Calculated properties

| Crystal | Symmetry | Case | Functional | Result |
|---|---|---|---|---|
| Pt2PdAsTe | P21/m | - | SG4 | volume 19 Å³ per atom |
| TiNbRu2Co2 intermetallic | Imm2 | (010) biaxial strain, ε_∥ = +2.25%, ε_⊥ = 0 | HSE12s | density of states within about 0.2 eV of the Fermi level 0.621 states/eV per atom; energy relative to the unstrained cell 20.56 meV/atom; mean in-plane stress, positive in tension 10.12 GPa |
| ordered PbS0.125Se0.875 | P-6m2 | - | PET-OMat-S (machine-learned potential) | bulk modulus 38 GPa |
| manganese(II) chloride | P21 | at the lattice parameters of CrCl2 | LDA | largest spin moment on one atom 4.761 μB |